Computed values

Task: estimate the DD-PBE0 on HSE06 geometries result for Y incorporated on the Si sublattice in low quartz (SiO$_{2}$) (charge +1, spin 1, about C1 symmetry, nucleus: O with 2 Si at 1.61 Å, 2.6 Å from the atom with the most spin) (remark: a lower, rearranged state exists).
Answer: isotropic hyperfine parameter a for ¹⁷O -6.60 MHz, anisotropic ¹⁷O hyperfine coupling constant b (A∥ = a + 2b) -1.61 MHz, ¹⁷O nuclear quadrupole coupling e²Qq/h -5.50 MHz and site spin magnetisation (Voronoi-cell integration) 0.016 electrons

Q: What does hybrid DFT (HSE06) give for N incorporated on the O sublattice in HfO$_{2}$ (space group #29) (charge +2, spin 1/2, on the O site with 3 Hf at a mean 2.10 Å, about C1 symmetry, nucleus: O with 3 Hf at 2.05 to 2.14 Å, 2.54 Å from the atom with the most spin) (remark: the electron may be partly the host's own)?
A: The isotropic hyperfine parameter a for ¹⁷O is -10.6 MHz, the anisotropic ¹⁷O hyperfine coupling constant b (A∥ = a + 2b) is -5.88 MHz, the ¹⁷O nuclear quadrupole coupling e²Qq/h is 1.84 MHz, the η$_{Q}$ is 0.09, the site spin magnetisation (Voronoi-cell integration) is 0.034 electrons and the PAW-sphere s spin population of the atom is 0.001 electrons.